Formula; System; Functional; Remark; Energy of incorporation, negative when favorable [eV]
clean GaSb(110); reaction Al (adatom) + Ga (top layer) → Al (top layer) + Ga (adatom) (incorporation of an adatom), 1.58 nm² cell; r²SCAN+rVV10; not checked against measurements; -0.36
clean GaAs(110) surface; reaction Te (adatom) + As (top layer) → Te (top layer) + As (adatom) (incorporation of an adatom), 1.35 nm² cell; HSE06-D3(BJ)//r²SCAN+rVV10; not checked against measurements; 0.11
clean GaSb(110) surface; reaction Te (adatom) + Sb (top layer) → Te (top layer) + Sb (adatom) (incorporation of an adatom), 1.58 nm² cell; r²SCAN+rVV10; not checked against measurements; -0.27